DFT results

DFT (r2SCAN) run on tetragonal Ca2LaSc in #99 finished: ε2 at 0.5 eV excluding the intraband (Drude) term = 87, ε2 at 0.75 eV excluding the intraband (Drude) term = 52, ε2 at 1 eV excluding the intraband (Drude) term = 43, ε2 at 1.25 eV excluding the intraband (Drude) term = 35, ε2 at 1.5 eV excluding the intraband (Drude) term = 20, ε2 at 2 eV excluding the intraband (Drude) term = 12
DFT (r2SCAN) run on SrPt2AlSi in P4/nmm finished: ε2 at 3 eV excluding the intraband (Drude) term = 6.3, ε2 at 5 eV excluding the intraband (Drude) term = 4.3
DFT (r2SCAN) run on tetragonal IrCuGa4 in #141 finished: ε2 at 0.5 eV excluding the intraband (Drude) term = 99, ε2 at 0.75 eV excluding the intraband (Drude) term = 69, ε2 at 1 eV excluding the intraband (Drude) term = 45, ε2 at 1.25 eV excluding the intraband (Drude) term = 29, ε2 at 1.5 eV excluding the intraband (Drude) term = 17, ε2 at 2 eV excluding the intraband (Drude) term = 8.8
DFT (r2SCAN) run on orthorhombic Sc2ZrSe in #63 finished: ε2 at 3 eV excluding the intraband (Drude) term = 11, ε2 at 5 eV excluding the intraband (Drude) term = 6.9
r²SCAN+rVV10 run on Ca2GaBiAs in P21/m finished: ε2 at 3 eV excluding the intraband (Drude) term = 12, ε2 at 5 eV excluding the intraband (Drude) term = 8.1
DFT (r2SCAN) run on hexagonal Ti4N3S in #194 finished: ε2 at 0.5 eV excluding the intraband (Drude) term = 67, ε2 at 0.75 eV excluding the intraband (Drude) term = 39, ε2 at 1 eV excluding the intraband (Drude) term = 68, ε2 at 1.25 eV excluding the intraband (Drude) term = 45, ε2 at 1.5 eV excluding the intraband (Drude) term = 33, ε2 at 2 eV excluding the intraband (Drude) term = 14
DFT (r2SCAN) run on CaAu4Zn2 in I4/mmm finished: ε2 at 0.5 eV excluding the intraband (Drude) term = 36, ε2 at 0.75 eV excluding the intraband (Drude) term = 35, ε2 at 1 eV excluding the intraband (Drude) term = 33, ε2 at 1.25 eV excluding the intraband (Drude) term = 28, ε2 at 1.5 eV excluding the intraband (Drude) term = 28, ε2 at 2 eV excluding the intraband (Drude) term = 21
DFT (r2SCAN) run on MoPd4 in I4/m finished: ε2 at 3 eV excluding the intraband (Drude) term = 20, ε2 at 5 eV excluding the intraband (Drude) term = 6.1
DFT (r2SCAN) run on hexagonal ErAuIn in #189 finished: ε2 at 0.5 eV excluding the intraband (Drude) term = 11, ε2 at 0.75 eV excluding the intraband (Drude) term = 8.9, ε2 at 1 eV excluding the intraband (Drude) term = 27, ε2 at 1.25 eV excluding the intraband (Drude) term = 43, ε2 at 1.5 eV excluding the intraband (Drude) term = 40, ε2 at 2 eV excluding the intraband (Drude) term = 19
DFT (r2SCAN) run on tetragonal ordered Mg0.2Zn0.8Ag in #123 finished: ε2 at 0.5 eV excluding the intraband (Drude) term = 53, ε2 at 0.75 eV excluding the intraband (Drude) term = 12, ε2 at 1 eV excluding the intraband (Drude) term = 4.5, ε2 at 1.25 eV excluding the intraband (Drude) term = 2.2, ε2 at 1.5 eV excluding the intraband (Drude) term = 1.3, ε2 at 2 eV excluding the intraband (Drude) term = 5.9
DFT (r2SCAN) run on BaSr4In2 in R-3m finished: ε2 at 3 eV excluding the intraband (Drude) term = 7.3, ε2 at 5 eV excluding the intraband (Drude) term = 2.6
DFT (r2SCAN) run on hexagonal TiMoIr6 in #187 finished: ε2 at 0.5 eV excluding the intraband (Drude) term = 46, ε2 at 0.75 eV excluding the intraband (Drude) term = 42, ε2 at 1 eV excluding the intraband (Drude) term = 37, ε2 at 1.25 eV excluding the intraband (Drude) term = 34, ε2 at 1.5 eV excluding the intraband (Drude) term = 36, ε2 at 2 eV excluding the intraband (Drude) term = 43